Computed values

Q: What does r2SCAN meta-GGA give for FeNi12OsZn2 (P4/mmm)?
A: The modulus of elasticity in shear is 100 GPa and the Young's modulus is 259 GPa.

Task: estimate the r²SCAN+U+rVV10 result for MgTiMo(PO4)3 (R3c).
Answer: modulus of elasticity in shear 50 GPa and Young's modulus 134 GPa

Q: What does DFT (PBEsol) give for LaB2C (R-3m)?
A: The modulus of elasticity in shear is 102 GPa and the Young's modulus is 250 GPa.

Q: What does r2SCAN meta-GGA give for Ni2ZnGa (P21)?
A: The modulus of elasticity in shear is 33 GPa and the Young's modulus is 91 GPa.

Q: What does r²SCAN+rVV10 give for Ca6Bi2S9 (C2/c)?
A: The modulus of elasticity in shear is 36 GPa and the Young's modulus is 89 GPa.

Q: What does r²SCAN+U give for ZnMo2O4 (P2)?
A: The modulus of elasticity in shear is 43 GPa and the Young's modulus is 115 GPa.

Task: estimate the r²SCAN+rVV10 result for magnesium aluminate spinel.
Answer: modulus of elasticity in shear 107 GPa and Young's modulus 272 GPa
Measurements on it find a shear modulus of 108.3 GPa (spinel, 298 K) and a Young's modulus of 240 GPa (spinel, ceramic, sintered, 3-10% porosity).

Task: estimate the r²SCAN+rVV10 result for pyrochlore yttrium hafnate (Fd-3m).
Answer: modulus of elasticity in shear 104 GPa and Young's modulus 263 GPa

Task: estimate the r2SCAN meta-GGA result for V2O3(SO4)2 (P21/c).
Answer: modulus of elasticity in shear 24 GPa and Young's modulus 62 GPa

Q: What does r2SCAN meta-GGA give for CaPtIn2 (Cmcm)?
A: The modulus of elasticity in shear is 33 GPa and the Young's modulus is 87 GPa.

Q: What does r²SCAN+U give for BaThO3 (barium thorate) (Pnma)?
A: The modulus of elasticity in shear is 52 GPa and the Young's modulus is 136 GPa.

Task: estimate the r2SCAN meta-GGA result for Mg15Ti16RuO48 (P1).
Answer: modulus of elasticity in shear 92 GPa and Young's modulus 236 GPa

Q: What does r2SCAN meta-GGA give for Ta2IrAl3 (Cmcm)?
A: The modulus of elasticity in shear is 117 GPa and the Young's modulus is 295 GPa.

Q: What does r2SCAN meta-GGA give for RhIrGe2 (Pmn21)?
A: The modulus of elasticity in shear is 65 GPa and the Young's modulus is 174 GPa.

Q: What does r2SCAN meta-GGA give for monticellite (calcium magnesium orthosilicate)?
A: The modulus of elasticity in shear is 59 GPa and the Young's modulus is 150 GPa.
Measurements on it find a shear modulus of 55.2 GPa (monticellite (olivine), single crystal, 298 K, isotropic average).

Task: estimate the r2SCAN meta-GGA result for KGaAl2Te4 (C2/c).
Answer: modulus of elasticity in shear 9 GPa and Young's modulus 22 GPa

Task: estimate the r2SCAN meta-GGA result for calcite lutetium borate.
Answer: modulus of elasticity in shear 71 GPa and Young's modulus 184 GPa

Task: estimate the r2SCAN meta-GGA result for ScTiN (F-43m).
Answer: modulus of elasticity in shear 66 GPa and Young's modulus 170 GPa

Q: What does DFT (PBEsol) give for Sc4Hf3WN8 (R-3m)?
A: The modulus of elasticity in shear is 179 GPa and the Young's modulus is 437 GPa.

Q: What does r2SCAN meta-GGA give for Li6InN3 (C2/m)?
A: The modulus of elasticity in shear is 57 GPa and the Young's modulus is 138 GPa.

Task: estimate the r2SCAN meta-GGA result for KLa6Hf10Se6S20 (C2/m).
Answer: modulus of elasticity in shear 18 GPa and Young's modulus 46 GPa

Q: What does r2SCAN meta-GGA give for Cu5Au3Te (P4/nmm)?
A: The modulus of elasticity in shear is 21 GPa and the Young's modulus is 61 GPa.

Task: estimate the r²SCAN+rVV10 result for Cd13TeS12 (R-3).
Answer: modulus of elasticity in shear 39 GPa and Young's modulus 100 GPa

Q: What does r2SCAN meta-GGA give for Hf10SnO21 (P-1)?
A: The modulus of elasticity in shear is 83 GPa and the Young's modulus is 214 GPa.

Q: What does r2SCAN meta-GGA give for CaMg7B16 (P6/mmm)?
A: The modulus of elasticity in shear is 123 GPa and the Young's modulus is 289 GPa.

Task: estimate the r2SCAN meta-GGA result for Hf2N2Te (P-3m1).
Answer: modulus of elasticity in shear 79 GPa and Young's modulus 201 GPa

Task: estimate the r2SCAN meta-GGA result for Y23Ir20 (P-1).
Answer: modulus of elasticity in shear 49 GPa and Young's modulus 129 GPa

Q: What does r2SCAN meta-GGA give for Sr4AgScTe2O12 (P-1)?
A: The modulus of elasticity in shear is 52 GPa and the Young's modulus is 138 GPa.

Task: estimate the r2SCAN meta-GGA result for CuAuO2 (R-3m).
Answer: modulus of elasticity in shear 52 GPa and Young's modulus 141 GPa

Q: What does r²SCAN+U give for MgFeO2 (Pmma)?
A: The modulus of elasticity in shear is 92 GPa and the Young's modulus is 234 GPa.

Q: What does r2SCAN meta-GGA give for Na3O(OH) (Pnma)?
A: The modulus of elasticity in shear is 22 GPa and the Young's modulus is 55 GPa.

Q: What does r2SCAN meta-GGA give for Cd4Ge3SiP8 (P-4)?
A: The modulus of elasticity in shear is 40 GPa and the Young's modulus is 101 GPa.